DFT results

Task: estimate the transition-state theory on optB88-vdW//r2SCAN+rVV10 result for the reaction O-[C4H12NSi]* + Ru(EtCp)(dmpd) → O-Ru(EtCp)* + [C4H12NSi]dmpd (Ru(EtCp)(dmpd) = (2,4-dimethylpentadienyl)(ethylcyclopentadienyl)ruthenium) at a full inhibitor layer of bis(dimethylamino)dimethylsilane (bound by SiMe2(NMe2)2 + H* → SiC4H12N* + C2H7N; 0.7 per nm²) on methylated amorphous SiO₂ with 2.8 Si-CH₃/nm² and 1.4 OH/nm² (model of SiOCH) (1.45 nm² supercell, gas pressure 10 Pa) (remark: not checked against measurements; a higher saddle may lie on the way; one patch of a glass that a learned potential made; the slab may have a lower form; with estimated vibrations).
Answer: log10 of the rate constant of the reaction from the adsorbed state in s⁻¹ (250 °C) -17.1

Q: What does transition-state theory on optB88-vdW//r2SCAN+rVV10 give for the reaction Ru(tmm)(CO)3 → Ru(tmm)(CO)2* + CO (Ru(tmm)(CO)3 = tricarbonyl(trimethylenemethane)ruthenium) at a full inhibitor layer of butanoic acid (bound by nPrCOOH + NH2* → C4H7O2* + NH3; 4.3 per nm²), less one molecule per cell, on amorphous Si3N4 with 4.3 NH2 and 4.3 NH per nm² (1.16 nm² cell, gas at 10 Pa) (remark: not checked against measurements; its edge-sharing tetrahedra may be unusually reactive; one patch of a glass that a learned potential made; the slab has a lower form; with estimated vibrations)?
A: The log10 of the rate constant of the reaction from the adsorbed state in s⁻¹ (250 °C) is -6.7.

Task: estimate the transition-state theory on optB88-vdW//r2SCAN+rVV10 result for the reaction Mo(NMe2)4 → Mo(NMe2)3* + NMe2* (Mo(NMe2)4 = tetrakis(dimethylamido)molybdenum) at a full inhibitor layer of acetylacetone (enol) (bound by Hacac → C5H7O2* + ½ H2; 2.7 per nm²), less one molecule per cell, on bare W(110) surface (1.48 nm² supercell, gas pressure 10 Pa) (remark: not checked against measurements; from a constrained structure, not a true saddle; its electronic state is in doubt; the top may be a constrained point on the way into the layer; with estimated vibrations).
Answer: log10 of the rate constant of the reaction from the adsorbed state in s⁻¹ (250 °C) -7.9